{"formula": "the reaction RuCl(CO)2* → RuCl(CO)* + CO* on Ru(0001)", "xc": "RPBE//rev-vdW-DF2", "remark": "this method puts whole depositions too far uphill", "reaction energy E_rxn, non-interacting separate adsorbates [eV]": -0.57}
{"formula": "Mo (110), bare", "case": "reaction Ru(tmm)(CO)3 → C7H5O3Ru* + H* (by C-H scission; Ru(tmm)(CO)3 = tricarbonyl(trimethylenemethane)ruthenium) at a full inhibitor layer of acetic acid (bound by AcOH → C2H3O* + O* + ½ H2; 3.9 per nm²), slab cell with a surface area of 1.54 nm²", "xc": "r2SCAN+rVV10", "remark": "not checked against measurements; the inhibitors move aside, over an unknown barrier", "reaction energy with the products still adsorbed, referenced to the separated reactants [eV]": -0.18}